- amorphous SiO2 on an amorphous InGaZnO4 substrate, Zn atom (bonded to 4 O at 1.92 to 2.07 Å; 2.4 Å from the defect's centre; 6.1 Å into the amorphous InGaZnO4 from the interface) at an O vacancy with added H (charge +3; 6.3 Å into the amorphous InGaZnO4 from the interface) in a stack: HSE06 ΔSCF (remark: atoms' shifts narrowly missed their lab check; one small model of the interface; includes a wider rearrangement of the stack; atoms move off their sites; the passivant doesn't stay bonded at the defect) Zn 2p binding energy shift relative to the average inside the defect-free amorphous InGaZnO4 0.62 eV
- amorphous In-Ga-Zn oxide (In:Ga:Zn = 2:2:1), Zn atom (neighbours O at 1.92, 1.99, 2.00 and 2.01 Å; nearest metal Zn at 2.91 Å), defect-free, quenched sample 7: HSE06 ΔSCF on r²SCAN geometries (remark: not checked against measurements; a learned potential made the glass) Zn 2p core-level binding energy shift relative to the Zn average in the defect-free film -0.43 eV
- wurtzite ZnO (space group P63mc), Al on Zn's site, charge +1, atom: Zn with 4 O at 1.95 to 2.05 Å, 3.2 Å from the defect: HSE06 ΔSCF on r²SCAN geometries (remark: such values missed their lab check, which had only other elements) Zn 2p XPS chemical shift relative to the defect-free host 0.60 eV
- amorphous In-Ga-Zn oxide (In:Ga:Zn = 2:1:2), Zn atom (neighbours O at 1.89, 1.91, 1.94 and 2.01 Å; nearest metal Ga at 2.86 Å; 3.48 Å from the defect) at an O vacancy (charge +2; the missing O was bonded to 1 In and 3 Zn; nearest metals Zn at 1.8 Å, Zn at 2.7 Å, In at 3.1 Å, Zn at 3.5 Å and Ga at 3.6 Å): HSE06 ΔSCF on r²SCAN geometries (remark: not checked against measurements; a learned potential made the glass; includes a lasting rearrangement of the glass; without the cell's charged background, about 0.2 eV higher per unit of positive charge) Zn 2p core-level binding energy shift relative to the Zn average in the defect-free film -0.96 eV
- amorphous-phase InGaZnO4, Zn atom (with a share of the trapped electrons; neighbours O at 2.02, 2.02 and 2.03 Å; nearest metal In at 2.50 Å; 5.41 Å from the defect) at an O vacancy holding one H (charge -1; as H on metal; the missing O was bonded to 1 In and 3 Zn; nearest metals Zn at 1.7 Å, Zn at 1.9 Å, Zn at 2.6 Å, In at 3.1 Å and Ga at 3.3 Å): HSE06 ΔSCF on r²SCAN geometries (remark: not checked against measurements; a learned potential made the glass; metals trap two of the electrons, and in HSE06 such forms are almost never as stable as charge +1; without the cell's charged background, about 0.2 eV higher per unit of positive charge) Zn 2p core-level binding energy shift relative to the Zn average in the defect-free film 0.19 eV
- amorphous indium-zinc oxide (1:1 In:Zn), Zn atom (neighbours O at 1.91, 1.97, 2.07 and 2.08 Å; nearest metal Zn at 2.89 Å; 2.45 Å from the defect) at interstitial H (charge +1; as a hydroxyl; nearest metals Zn at 2.5 Å, Zn at 2.6 Å, Zn at 2.6 Å, Zn at 2.7 Å and Zn at 2.7 Å): HSE06 ΔSCF on r²SCAN geometries (remark: not checked against measurements; a learned potential made the glass; the structure isn't a minimum in HSE06; includes a lasting rearrangement of the glass; without the cell's charged background, about 0.2 eV higher per unit of positive charge) Zn 2p core-level binding energy shift relative to the Zn average in the defect-free film 0.24 eV
- amorphous HfO2 on an amorphous InGa3Zn2O8 substrate, Zn atom (bonded to 4 O at 1.99 to 2.02 Å; 1.0 Å into the amorphous InGa3Zn2O8 from the interface) in a stack: HSE06 ΔSCF (remark: atoms' shifts narrowly missed their lab check; one small model of the interface) ΔE_B(Zn 2p) referenced to the average line position inside the a-InGa3Zn2O8 layer 0.08 eV
- amorphous 1:3:2 indium-gallium-zinc oxide, Zn atom (with a share of the trapped electrons; neighbours O at 1.98, 2.02 and 2.10 Å; nearest metal Ga at 2.47 Å; 1.61 Å from the defect) at an O vacancy holding one H (charge -1; as H on metal; the missing O was bonded to 1 Ga and 3 Zn; nearest metals Ga at 1.6 Å, Zn at 1.6 Å, Ga at 2.0 Å, Ga at 3.2 Å and Ga at 3.3 Å): LAK ΔSCF on r²SCAN geometries (remark: not checked against measurements; a learned potential made the glass; it may ionize in a larger cell; metals trap two of the electrons, and in HSE06 such forms are almost never as stable as charge +1; without the cell's charged background, about 0.2 eV higher per unit of positive charge) Zn 2p core-level binding energy shift relative to the Zn average in the defect-free film -0.61 eV
- amorphous indium-zinc oxide (1:3 In:Zn), Zn atom (neighbours O at 1.93, 1.95 and 2.07 Å; H at 1.77 Å; nearest metal Zn at 2.96 Å; 1.77 Å from the defect) at an O vacancy holding one H (charge +1; as H on metal; the missing O was bonded to 3 In and 1 Zn; nearest metals Zn at 2.0 Å, In at 2.1 Å, In at 2.2 Å, In at 2.7 Å and Zn at 2.8 Å): HSE06 ΔSCF on r²SCAN geometries (remark: not checked against measurements; a learned potential made the glass; without the cell's charged background, about 0.2 eV higher per unit of positive charge) Zn 2p core-level binding energy shift relative to the Zn average in the defect-free film 0.20 eV
- amorphous 2:1:1 indium-gallium-zinc oxide, random atom, defect-free: HSE06 ΔSCF on r²SCAN geometries (remark: not checked against measurements; a learned potential made the glass) avg. ΔBE(Zn 2p) (14 sites, vs. mean Zn BE of the defect-free film) -0.11 eV, Zn 2p core-level binding energy shift relative to the Zn average in the defect-free film (minimum over 14 sites) -0.49 eV, highest of 14 site-resolved zinc 2p binding-energy shifts, with the zinc mean in the defect-free film taken as zero 0.47 eV, 1σ width of the Zn 2p core-level shift (CLS) distribution for 14 sites 0.28 eV
- amorphous 4:2:3 indium-gallium-zinc oxide, Zn atom (neighbours O at 1.85, 1.90 and 1.95 Å; nearest metal Zn at 3.03 Å; 2.69 Å from the defect) at an O vacancy (charge +2; the missing O was bonded to 2 In, 1 Ga and 1 Zn; nearest metals Ga at 2.1 Å, In at 2.4 Å, In at 2.5 Å, Zn at 2.7 Å and In at 3.0 Å): r²SCAN ΔSCF (remark: not checked against measurements; a learned potential made the glass; without the cell's charged background, about 0.2 eV higher per unit of positive charge) Zn 2p core-level binding energy shift relative to the Zn average in the defect-free film 0.49 eV
- diamond cubic Si (space group Fd-3m), Sb on Si's site next to Zn on Si's site, charge -1, atom: Zn with 3 Si at 2.32 Å and 1 Sb at 2.57 Å, part of the defect: PBEsol ΔSCF on r²SCAN geometries (remark: such values missed their lab check, which had only other elements; one k-point can split like atoms by about 0.3 eV) Zn 2p core-level shift with respect to Zn_Si in the -2 charge state 0.50 eV